DFT results

alpha-ZrSi, dilute Cu impurity; DFT-r2SCAN; solution energy of Cu: -0.14 eV; Cu dissolution enthalpy under solute-saturated conditions: 0.06 eV; change in crystal volume on incorporating a single copper impurity: 0.8 Å3